Calculated properties

(3-aminopropyl)triethoxysilane adsorbed on amorphous Al2O3 with 7.2 OH per nm², coverage 0.45 per nm², intact / ωB97M-V//r²SCAN+rVV10 (remark: not checked against measurements; one small patch, and a learned potential made the glass; the surface is metastable, as it has a lower form) / adsorption energy (negative if bound): -2.42 eV
fluorinated m-HfO₂(1̄11) (18.3 F/nm²) with adsorbed W(CO)₆, coverage 0.76 per nm², intact / HSE06-D3//r²SCAN+rVV10 (remark: not checked against measurements; the surface is metastable, as it has a lower form; a bond of the surface opens) / adsorption energy (negative if bound): -0.83 eV
2,2,6,6-tetramethyl-3,5-heptanedione (enol) adsorbed on bare Mo(110), coverage 0.65 per nm², intact / r²SCAN+rVV10 (remark: this method missed its lab check) / adsorption energy (negative if bound): -3.16 eV
H₂O adsorbed on O-precovered Ru(0001) with 7.9 O atoms per nm², 1.02 nm² cell / optB88-vdW//rev-vdW-DF2 (remark: the same calculation in rev-vdW-DF2 missed its lab check on clean surfaces) / adsorption energy E_ads (negative = bound): -0.77 eV / change in adsorption energy relative to the clean surface (positive = weaker binding): -0.16 eV
adsorbed HCOOH on alpha-cristobalite SiO₂(101), 4.9 single SiOH/nm², coverage 0.61 per nm², intact / RPBE-D3//r²SCAN+rVV10 (remark: the same calculation in r2SCAN+rVV10 missed its lab check) / adsorption energy (negative if bound): -0.67 eV
SiHCl₃ adsorption complex on clean Cu(111), coverage 1.14 per nm², intact / rev-vdW-DF2 (remark: the same calculation in r2SCAN+rVV10 missed its lab check; at best metastable, as a reacted form is lower in r2SCAN+rVV10) / adsorption energy (negative if bound): -0.37 eV
SiH₄ on amorphous Si₃N₄ bearing NH₂ and NH at 4.3 and 4.3 per nm², respectively, coverage 0.86 per nm², intact / ωB97M-V//r²SCAN+rVV10 (remark: not checked against measurements; one small patch, and a learned potential made the glass; the surface is metastable, as it has a lower form) / adsorption energy (negative if bound): -0.42 eV
CF₃COOH adsorbed on a bare RuO₂(110) slab, coverage 0.85 per nm², intact / rev-vdW-DF2 (remark: the same calculation in r2SCAN+rVV10 missed its lab check; at best metastable, as a reacted form is lower in r2SCAN+rVV10) / adsorption energy (negative if bound): -1.25 eV
B2H6 adsorbed on hydroxylated monoclinic ZrO2(-111), with 4.5 bridging OH per nm², coverage 0.75 per nm², intact / ωB97M-V//r²SCAN+rVV10 (remark: not checked against measurements; at best metastable, as a reacted form is lower in r2SCAN+rVV10) / adsorption energy (negative if bound): -0.58 eV
CH₃CCN(CH₃)CH₃(ads) on NiAl(110) with Al/Ni termination / optB88-vdW//rev-vdW-DF2 (remark: the same calculation in rev-vdW-DF2 missed its lab check) / adsorption energy E_ads (negative = bound): -2.24 eV / reaction energy to form it from the gases CH₄, NH₃ and H₂: 4.88 eV
NO adsorbed on Al-terminated Al3Ta(110) / r²SCAN+rVV10//rev-vdW-DF2 (remark: the same calculation in rev-vdW-DF2 missed its lab check) / adsorption energy E_ads (negative = bound): -2.50 eV / reaction energy to form it from the gases NH₃, H₂O and H₂: 1.95 eV
H₂O/Si(100)-(2×1)-Br (one Br bonded to each dimer atom), coverage 0.85 per nm², intact / RPBE-D3//r²SCAN+rVV10 (remark: not checked against measurements) / adsorption energy (negative if bound): -0.13 eV
atomic O adsorbed on 4H-SiC(0001), with one H on each top Si atom, coverage 1.02 per nm² / RPBE-D3//r²SCAN+rVV10 (remark: not checked against measurements; at best metastable, as a reacted form is lower in r2SCAN+rVV10; a bond of the surface opens) / adsorption energy (negative if bound): -3.03 eV / adsorption energy relative to ½ O₂: -0.14 eV
Ti(NMe2)4 adsorbed on bare MgO(100), coverage 0.71 per nm², intact / ωB97M-V//r²SCAN+rVV10 (remark: not checked against measurements) / adsorption energy (negative if bound): -1.27 eV
GaCl₃ adsorbed on bare wurtzite-phase ZnO(101̄0), coverage 0.75 per nm², intact / rev-vdW-DF2//r²SCAN+rVV10 (remark: not checked against measurements; counts from the monomer, though the vapour can be largely dimers) / adsorption energy (negative if bound): -2.63 eV
MeCpH adsorbed on Rh(111), MeCpH: 1-methylcyclopentadiene / rev-vdW-DF2 (remark: this method missed its lab check) / adsorption energy E_ads (negative = bound): -2.37 eV / E_form using CH₄ gas and H₂ gas as references: 4.10 eV
atomic H adsorbed on a free monolayer of WSe2, coverage 0.66 per nm² / ωB97M-V//r²SCAN+rVV10 (remark: not checked against measurements) / adsorption energy (negative if bound): -1.01 eV / adsorption energy relative to ½ H₂: 1.35 eV